Simulation summary

Q: What does GGA-PBEsol give for Co₃Cd₂B₂ [Cmmm, no. 65]?
A: The lowest optical phonon at the zone centre (negative if imaginary) is 75.79 cm⁻¹.

Q: What does BEEF-vdW give for TiAu₄ [I4/m, no. 87]?
A: The density of states within about 0.4 eV of the Fermi level is 0.846 states/eV per atom.

Q: What does GGA-PBEsol give for SiMoO₅ [C2/c, no. 15]?
A: The transverse speed of sound in a polycrystal is 3.612 km/s and the elastic Debye temperature is 509.4 K.

Q: What does TASK give for SnGe₅S₂Te₄ [Cm, no. 8] (+2% uniaxial strain along [100])?
A: The calculated smallest direct gap is 0.788 eV.

Task: estimate the vdW-DF3-opt2 result for Ti₄Si₃GeTe₄ [I-42m, no. 121] (remark: doubtful: it relaxed to a cell whose proportions differ from the given one's by over 8%).
Answer: formation energy -0.64 eV/atom

Task: estimate the PET-OMat-S (machine-learned potential) result for CdHg3ZnS5 [R3m] (at 1.5 GPa) (remark: without LO-TO splitting).
Answer: highest zone-center phonon 312 cm-1

Task: estimate the r²SCAN-L result for Hf2Si2TeSe [P4mm].
Answer: volume 20.8 Å³/atom

Task: estimate the PET-OMat-S (machine-learned potential) result for Rb₂SnMg₂Te₄ [C2/m, no. 12].
Answer: volume 37.4 Å³/atom